{"compound": "MgRbSF", "space_group": "P63mc, hexagonal", "method": "the Bethe-Salpeter equation (on r2SCAN's bands)", "binding energy of the lowest singlet exciton by the Bethe-Salpeter equation [eV]": 0.620, "height of the first bright exciton above the lowest singlet [meV]": 0.000, "separation of the lowest singlet from the first that isn't dark [meV]": 0.000, "total oscillator strength of the first bright exciton [per nm³]": 4.16, "best-polarised oscillator strength of the first bright exciton [per nm³]": 6.2, "height of the lowest singlet exciton above the lowest triplet [meV]": 105.8}
{"compound": "LuLi2ON", "space_group": "P3m1, trigonal", "method": "DD-r2SCANH with spin-orbit coupling", "calculated band gap [eV]": 5.3}